DFT results

At the HSE06 level, interstitial Fe in diamond cubic Si (charge 0, spin 1, about Td symmetry, nucleus: Si with 4 Si at 2.34 to 2.38 Å and 1 Fe at 2.40 Å, 2.4 Å from the atom with the most spin, mean of 4 alike) shows a ∫(ρ↑ − ρ↓) dV over the atom's Voronoi cell of 0.016 electrons, a l = 1 component of the spin population in the atom's PAW sphere of 0.017 electrons and a d-orbital spin population in the atom's PAW sphere of -0.006 electrons. At the DD-PBE0 on HSE06 geometries level, B substituting for Si in β-N<sub>4</sub>Si<sub>3</sub> (charge 0, spin 1/2, about Cs symmetry, nucleus: Si with 4 N at 1.73 to 1.74 Å, 3.41 Å from the atom with the most spin, mean of 4 alike) shows a ∫(ρ↑ − ρ↓) dV over the atom's Voronoi cell of 0.000 electrons. According to DD-PBE0 on HSE06 geometries, the vacancy-O pair (Va<sub>C</sub>–O<sub>C</sub>) in 4H-CSi (4H polytype, charge -1, spin 1/2, on the hexagonal site of C and the quasi-cubic site of C, about Cs symmetry, nucleus: Si with 4 C at 1.88 to 1.92 Å, 4.15 Å from the atom with the most spin) has a ∫(ρ↑ − ρ↓) dV over the atom's Voronoi cell of 0.007 electrons. According to HSE06, the H-F pair (H<sub>i</sub>–F<sub>i</sub>) in baddeleyite-type HfO<sub>2</sub> (charge -1, spin 1/2, about C1 symmetry, nucleus: Hf with 7 O at 2.04 to 2.25 Å, 5.67 Å from the atom with the most spin) (remark: this charge is never the stable one) has a ∫(ρ↑ − ρ↓) dV over the atom's Voronoi cell of 0.007 electrons and a d-orbital spin population in the atom's PAW sphere of 0.006 electrons. According to HSE06, Cu on Si's site in α-quartz SiO2 [P3221] (charge -1, spin 1, about C2 symmetry, nucleus: Si with 4 O at 1.60 to 1.62 Å, 5.91 Å from the atom with the most spin, mean of 2 alike) has a ∫(ρ↑ − ρ↓) dV over the atom's Voronoi cell of 0.001 electrons.